Computed values

WC gives a Ga_Zn center (4-fold site) in LaZn3N3 (lanthanum zinc nitride) (P63/mmc, No. 194) (site fraction 1/18) (remark: doubtful: it includes the strain energy of another functional's geometry) a ΔE_sub of 0.24 eV.
DFT-PBEsol predicts that Ta substituting for Hf (site 4 of 4) in Hf7C3 (R-3m) (1 in 28) has a ΔE_sub of 0.27 eV.
DFT-PBEsol gives an In_Zn center (site 1 of 2) in intermetallic Au8AgZn5 (I-4, No. 82) (site fraction 1/10) (remark: doubtful) a ΔE_sub of 0.32 eV.
SOGGA gives Zn substituting for Al in NiCuAl2 (Fm-3m) (1 in 16) a ΔE_sub of 0.45 eV.
PET-OMat-S (machine-learned potential) gives Fe substituting for Si in monoclinic Cu2SiS3 (Cc) (1 in 6) a ΔE_sub of 0.61 eV.
DFT (r2SCAN) predicts that a P_As center (site 6 of 6) in In5GaAs6 (indium gallium arsenide) (P3m1, No. 156) (site fraction 1/18) has a ΔE_sub of 0.02 eV.
hybrid DFT (HSE06) gives a Pd_Pt center in intermetallic Ca2PtAu (Amm2, No. 38) (site fraction 1/6) a ΔE_sub of 0.28 eV.
optB88-vdW gives Sn substituting for In (site 1 of 2) in InAlP2 (Aem2) (1 in 8) (remark: doubtful: it includes the strain energy of another functional's geometry) a ΔE_sub of 1.23 eV.
MACE-MPA-0 (machine-learned potential) gives a Nb_Mg center in antifluorite Mg2C (site fraction 1/32) a ΔE_sub of -1.07 eV.
DFT-PBEsol gives a Si_Al center (next to 11 Al and 1 Ni) in intermetallic NiAl8 (I4/mmm, No. 139) (site fraction 1/24) (remark: doubtful) a ΔE_sub of 0.19 eV.
DFT (r2SCAN) gives a Bi_Hg center in HgZnSe2 (mercury zinc selenide) (I-42d, No. 122) (site fraction 1/10) a ΔE_sub of 1.30 eV.
DFT-PBEsol gives Mn substituting for Cr (next to 8 Au and 4 Cr) in Cr3Au5 (Cmmm) (1 in 12) (remark: not the ground state) a ΔE_sub of -0.61 eV.
hybrid DFT (HSE06) gives Li substituting for Ni in L12 MnNi3 (Pm-3m) (1 in 24) a ΔE_sub of 0.62 eV.
DFT-PBEsol gives a Si_In center (8-fold site) in intermetallic Ca3Zn8In3 (C2/m, No. 12) (site fraction 1/6) a ΔE_sub of 0.31 eV.
PET-OMat-S (machine-learned potential) gives Ga substituting for Cu in stannite Cu2CdGeSe4 (I-42m) (1 in 8) a ΔE_sub of 0.47 eV.
rMS-RPBEl gives an As_Si center (next to 2 C) in Si4C (I41/amd, No. 141) (site fraction 1/40) (remark: doubtful: it includes the strain energy of another functional's geometry) a ΔE_sub of 0.77 eV.